crystal	case	method	remark	result
amorphous oxide with a metal composition of In:Ga:Zn = 2:1:1	O atom (bonded to 2 In and 1 Ga; 1.68 Å from the defect) at interstitial H (charge +1; as a hydroxyl; nearest metals Zn at 2.4 Å, In at 2.6 Å, Zn at 2.6 Å, Ga at 2.7 Å and In at 2.8 Å)	r2SCAN	such values missed their lab check; a learned potential made the glass; includes a lasting rearrangement of the glass	C_Q(¹⁷O) 4.11 MHz; EFG asymmetry parameter η 0.54
Si(100)-(2×1), with one H on each dimer atom	ordered monolayer of the alkene C10H20 (Si-H* + R-CH=CH2 → Si-CH2CH2R*, R = octyl), 3.38 molecules per nm², 2 per cell	optB88-vdW on rev-vdW-DF2 geometries	not checked against measurements	grafting energy per molecule from the vapour onto the ungrafted surface (favourable when negative) -2.32 eV
N on O's site with added H near the interface of amorphous HfO2 on amorphous InGaZn4O7	0.5 Å into the amorphous InGaZn4O7 from interface 1	HSE06	one site in one model; the glass itself may hold the carrier; the passivant doesn't stay bonded at the defect; its depth differs with its charge; this method missed its lab check	ε(+3/+2) − E_VBM, a-InGaZn4O7 1.62 eV; ε(+3/0) − E_VBM, a-InGaZn4O7 1.66 eV; ε(+2/0) − E_VBM, a-InGaZn4O7 1.68 eV
O-covered Mo(110) (0.50 ML, threefold sites, 2×1)	In atom (in CH3In; bonded to C, and to 3 Mo of the surface) of reacted InMe3 (split into CH3In (on Mo) and 2 × CH3 (on Mo)), coverage = 0.89/nm2	r²SCAN ΔSCF on r²SCAN+rVV10 geometries	not checked against measurements; other products may be lower	core-level In 3d5/2 binding-energy shift (relative to In bonded to 3 C in gaseous InMe3, after adding the adsorbate-free surface's work function) -0.81 eV; initial-state part of the In 3d5/2 shift (relative to In bonded to 3 C in gaseous InMe3, after adding the adsorbate-free surface's work function) 2.29 eV; final-state (screening) part of the In 3d5/2 shift (relative to In bonded to 3 C in gaseous InMe3, after adding the adsorbate-free surface's work function) -3.10 eV